Calculated properties

Within MACE-MPA-0+D3(BJ) (machine-learned potential), the (11$\bar{2}$0) facet of GaBP$_2$ in R3m (thickness t = 5.2 Å) is found to have a surface energy σ of 0.84 J/m^2.
The (110) facet of B2 AgLi (thickness t = 13.4 Å) was studied in PET-MAD-S 1.6 (machine-learned potential), where its surface energy σ equals 0.65 J/m^2.